Computed values

r²SCAN predicts that HfBeGe (P63/mmc) has an average formation energy E_f for a vacancy set of 1.22 eV.
r2SCAN+rVV10 gives Zr5ZnSb2 (C2) an average formation energy E_f for a vacancy set of 2.03 eV.
r²SCAN gives Zr4Mn3Fe3Si2 (P-6m2) an average formation energy E_f for a vacancy set of 2.58 eV.
r²SCAN gives ScPtAl (Pnma) an average formation energy E_f for a vacancy set of 1.94 eV.
r²SCAN predicts that FeB-type LaSi (Pnma) has an average formation energy E_f for a vacancy set of 1.76 eV.
r²SCAN predicts that Ho2ZrRe2Si3 (Cmcm) has an average formation energy E_f for a vacancy set of 2.37 eV.
r2SCAN+rVV10 gives ordered Zr0.5Ti0.5Ge (Pmn21) an average formation energy E_f for a vacancy set of 1.93 eV.
r²SCAN predicts that HfZr4Ge3 (I4/mcm) has an average formation energy E_f for a vacancy set of 2.27 eV.
r²SCAN gives Sc2MoSi2 (Immm) an average formation energy E_f for a vacancy set of 1.96 eV.
r²SCAN predicts that Sc2CoIn8 (P4/mmm) has an average formation energy E_f for a vacancy set of 0.28 eV.
r²SCAN gives Pd3Al (I4/mmm) an average formation energy E_f for a vacancy set of 0.72 eV.
r²SCAN gives Y2Zn3 (Cmcm) an average formation energy E_f for a vacancy set of 1.55 eV.
r²SCAN predicts that Ni4Si (I4/m) has an average formation energy E_f for a vacancy set of 1.16 eV.
r²SCAN predicts that Ti3TcRu2 (Cmmm) has an average formation energy E_f for a vacancy set of 2.79 eV.
r²SCAN gives Zr2WSi2 (P4/mbm) an average formation energy E_f for a vacancy set of 2.87 eV.
r²SCAN predicts that BaMg2Si2 (I4/mmm) has an average formation energy E_f for a vacancy set of 1.27 eV.
r²SCAN predicts that CaZrSb2 (Fd-3m) has an average formation energy E_f for a vacancy set of 2.28 eV.
GGA-PBEsol gives Zr2VAl3 (R-3m) an average formation energy E_f for a vacancy set of 2.44 eV.
r²SCAN gives LiZr6Zn7 (R-3) an average formation energy E_f for a vacancy set of 1.63 eV.
r2SCAN+rVV10 predicts that ScNiAl2 (Cmcm) has an average formation energy E_f for a vacancy set of 2.30 eV.
r²SCAN predicts that SrAu2Zn9 (I41/amd) has an average formation energy E_f for a vacancy set of 0.88 eV.
r²SCAN predicts that HfAl (P4/mmm) has an average formation energy E_f for a vacancy set of 1.89 eV.
r²SCAN gives V6WRu (I4/mmm) an average formation energy E_f for a vacancy set of 3.29 eV.
r²SCAN predicts that Y5Sn4 (P63/mcm) has an average formation energy E_f for a vacancy set of 0.55 eV.